Simulation summary

When AlGaLi<sub>2</sub>O<sub>4</sub> (space group C2/m, no. 12) is calculated with PBEsol, the lowest Γ-point phonon frequency excluding acoustic modes (imaginary reported as negative) is 227.3 cm⁻¹, the ε<sub>∞</sub> (isotropic average) is 3.420 and the static refractive index n(0) averaged over directions is 1.849.

When Li<sub>3</sub>O<sub>4</sub>Ta (space group I4/mmm, no. 139) is calculated with SevenNet-0 (machine-learned potential), the lowest Γ-point phonon frequency excluding acoustic modes (imaginary reported as negative) is -220.1 cm⁻¹.

When AsGaP<sub>2</sub>Sb<sub>2</sub> (space group Imm2, no. 44) is calculated with PBEsol, the lowest Γ-point phonon frequency excluding acoustic modes (imaginary reported as negative) is 48.12 cm⁻¹.

When Ca2SnO4 (space group Pbam) (-1% uniaxial strain along [001]) is calculated with PET-MAD-S 1.6+D3(BJ) (machine-learned potential), the lowest Γ-point phonon frequency excluding acoustic modes (imaginary reported as negative) is 106.4 cm⁻¹.

When N<sub>2</sub>SiZr (space group P4/mmm, no. 123) is calculated with PBEsol, the lowest Γ-point phonon frequency excluding acoustic modes (imaginary reported as negative) is -364.3 cm⁻¹.

When AlAs<sub>2</sub>Ga<sub>3</sub>Sb<sub>2</sub> (space group R3m, no. 160) is calculated with MACE-MPA-0 (machine-learned potential), the lowest Γ-point phonon frequency excluding acoustic modes (imaginary reported as negative) is 40.75 cm⁻¹.

When AgAl<sub>4</sub>CoRu<sub>2</sub> (space group R-3m, no. 166) is calculated with SevenNet-0 (machine-learned potential), the lowest Γ-point phonon frequency excluding acoustic modes (imaginary reported as negative) is 92.45 cm⁻¹.

When Al<sub>2</sub>AsP (space group P3m1, no. 156) (+3% biaxial strain in the (0001) plane, other dimensions held) is calculated with PBE, the lowest Γ-point phonon frequency excluding acoustic modes (imaginary reported as negative) is 91.79 cm⁻¹.